Q: What does harmonic transition-state theory on r2SCAN+rVV10//rev-vdW-DF2 give for dissociation of adsorbed Al(CH$_{3}$)$_{2}$ClF into Al(CH$_{3}$)$_{2}$F* and Cl* on Al-terminated Al$_{3}$Ta(110) (remark: the same calculation in rev-vdW-DF2 missed its lab check on barriers)?
A: The log10 of the forward rate coefficient in s⁻¹ at 200 °C is 5.1, the log10 of the forward rate coefficient in s⁻¹ at 300 °C is 6.5, the log10 of the forward rate coefficient in s⁻¹ at 400 °C is 7.4 and the lg(k$_{rev}$/s⁻¹) at 300 °C, site-normalised, unit coverages is 6.8.

Task: estimate the r2SCAN result for an O atom (bonded to 3 In; 2.70 Å from the defect) at interstitial H (charge +1; as a hydroxyl; nearest metals In at 2.6 Å, In at 2.6 Å, Zn at 2.8 Å, In at 2.8 Å and Zn at 3.0 Å) in amorphous InGaZnO4 of low density (4.75 g/cm³) (remark: not checked against measurements; a learned potential made the glass; without the cell's charged background, about 0.2 eV higher per unit of positive charge; with the core hole its sign may differ).
Answer: O 1s XPS binding energy shift (initial-state approximation) referenced to the mean of all O sites in the defect-free film -0.05 eV and initial-state O 1s core-level binding energy shift relative to the same atom in the defect-free structure -0.08 eV

Q: What does r2SCAN+rVV10 give for perovskite BaTiO$_{3}$ with 1 Ti replaced by Ga and 1 O by F in a supercell of 8 formula units (lowest arrangement found, stress-free, space group Cm) (remark: not checked against measurements)?
A: The O contribution to the valence band maximum is 0.99, the Ti-projected weight of the conduction band edge is 0.92 and the O-projected weight of the conduction band edge is 0.06.

Q: What does unimolecular rate theory on PBE0-D3(BJ) give for gaseous SiI3OCH(CH3)2 (10 Pa in 100 Pa of N2) (remark: the same calculation in ωB97M-V missed its lab check on main-group rates)?
A: The common logarithm of the total one-step unimolecular decomposition rate constant, in s⁻¹, at 100 °C is -15.8, the common logarithm of the total one-step unimolecular decomposition rate constant, in s⁻¹, at 200 °C is -9.5, the common logarithm of the total one-step unimolecular decomposition rate constant, in s⁻¹, at 300 °C is -5.4, the common logarithm of the total one-step unimolecular decomposition rate constant, in s⁻¹, at 400 °C is -2.4 and the onset temperature of one-step unimolecular decomposition, criterion k$_{tot}$ = 0.01 s⁻¹ is 420 °C.

Task: estimate the HSE06 (partly with r2SCAN force constants) + T-matrix and Boltzmann transport result for Nb on Si's site in beta-Si3N4 (P63/m) (charge +1, no free-carrier scattering, 1e20 defects/cm³, averaged over directions) (remark: the same calculation in r2SCAN missed its lab check on dopants that give free carriers; the defect's scattering is probably a little low; may not be converged in the phonon mesh; this method makes the pure crystal's conductivity far too high).
Answer: 1/κ$_{defective}$ − 1/κ$_{pristine}$ at 300 K 8.2 m K/kW

Q: What does harmonic transition-state theory on optB88-vdW//rev-vdW-DF2 give for dissociation of adsorbed cyclo[CH$_{2}$CH$_{2}$CH$_{2}$CH$_{2}$CH$_{2}$CH$_{2}$] into cyclo[CH$_{2}$CH$_{2}$CH$_{2}$CH$_{2}$CH$_{2}$CH]* and H* on Ni(111) (remark: the same calculation in rev-vdW-DF2 missed its lab check on barriers)?
A: The log10 of the forward rate coefficient in s⁻¹ at 200 °C is 4.7, the log10 of the forward rate coefficient in s⁻¹ at 300 °C is 6.1, the log10 of the forward rate coefficient in s⁻¹ at 400 °C is 7.0, the lg(k$_{rev}$/s⁻¹) at 300 °C, site-normalised, unit coverages is 8.7 and the log10 of the reactive sticking coefficient at 300 °C is -2.9.

Task: estimate the LAK + Landauer transport result for the fcc Al(111)/N-terminated rocksalt TiN(111)/fcc Al(111) heterostructure with a TiN thickness of 7 atomic planes (listed from the bottom up, strained by up to 3.7%, close-packed rows parallel, the two leads aligned) (remark: the same calculation in r2SCAN missed its lab check on sharp joins of pure metals; an idealized interface).
Answer: areal resistance 2.66 fΩ m², mean electron reflectance 77.8 % and Landauer–Büttiker conductance per unit area 0.2923 ×10¹⁵ S/m²

Q: What does rev-vdW-DF2//r2SCAN+rVV10 give for the reaction O-H* + Hf(NMe2)4 → O-Hf(NMe2)3* + HNMe2 (Hf(NMe2)4 = tetrakis(dimethylamido)hafnium) at a full inhibitor layer of ethanol (bound by EtOH + OH* → C2H5O* + H2O; 5.4 per nm²) on amorphous Al$_{2}$O$_{3}$ with 7.2 OH per 100 Å² of surface (1.11 nm² cell) (remark: not checked against measurements; a surface atom is drawn up, over an unknown barrier; from a constrained structure, not a true saddle; one patch of a glass that a learned potential made; the slab has a lower form; the top may be a constrained point on the way into the layer)?
A: The apparent activation energy relative to the separated reactants is 0.75 eV.

Task: estimate the r2SCAN result for amorphous indium gallium zinc oxide (In:Ga:Zn = 5:1:3 in atomic ratio) with interstitial hydrogen (charge -1, with H bonded to Zn at 1.66 Å, Ga at 1.70 Å, and 2.38 Å from the nearest O) (remark: a learned potential made the glass; this method's wavenumbers just missed their lab check).
Answer: wavenumber of the stiffest harmonic H mode 1674 1/cm and Q$_{B}$(H) -0.44 e

Q: What does PBEsol ΔSCF on r2SCAN+rVV10 geometries give for a surface Ru atom (bonded to 9 Ru, and to 2 C of the adsorbate; 0.1 Å above the adsorbate-free surface's top heavy atom) beside intact adsorbed imidazole on clean Ru(0001) surface (coverage 0.99 per nm²) (remark: its lab check passed, but had no case like this)?
A: The Ru 3d5/2 BE (vs. E$_{F}$, one-point calibration to experiment) is 279.70 eV and the ruthenium 3d5/2 core-electron binding energy shift (ΔCEBE) from the same level in the substrate is -0.29 eV.

Q: What does r2SCAN-D4//ωB97X-D3(BJ) give for the gas-phase dissociative ionization e⁻ + Ni(EtCp) → Ni⁺ + EtCp + 2 e⁻ (remark: not checked against measurements)?
A: The thermochemical onset at 0 K is 10.92 eV.

Task: estimate the LDA result for Y/Ta co-substituted Pca2₁ ZrO$_{2}$ (Y on 6.25% of cation sites, Ta on 6.25% of cation sites) ((001) film at +2% biaxial strain, one quasi-random Zr28Y2Ta2O64 cell, uniform polarization reversal through the tetragonal structure) (remark: not checked against measurements; the tetragonal structure is no minimum here, so the path may pass by others).
Answer: energy of the polarization-reversed state with respect to the starting state, for a fixed dopant arrangement -3.6 meV per formula unit and spontaneous polarization P$_{s}$ (half the switched charge along c) 49.5 μC/cm²